First-principles data

We ran DFT (r2SCAN) on the nearest metal to an H on metal at an O vacancy holding two H (charge 0) in amorphous Ga-Zn oxide (Ga:Zn = 1:1) (remark: such values missed their lab check; a learned potential made the glass; some sites include a lasting rearrangement of the glass) and found that its magnitude of the ⁶⁷Zn quadrupole coupling constant C_Q, averaged over 7 sites where the metal is Zn is 19.5 MHz, its ⁶⁷Zn C_Q magnitude (min of 7 Zn sites) is 11.1 MHz, its 7-site maximum of the magnitude of C_Q = eQV_zz/h for Zn-67 where the atom in question is Zn is 30.6 MHz, its variability (1 SD) in the magnitude of the ⁶⁷Zn QCC (C_Q) across 7 Zn-occupied sites is 6.0 MHz, its mean absolute ⁷¹Ga quadrupolar coupling constant C_Q over 9 sites where that atom is Ga is 20.0 MHz and its minimum magnitude of C_Q(⁷¹Ga) over 9 such Ga sites is 8.8 MHz.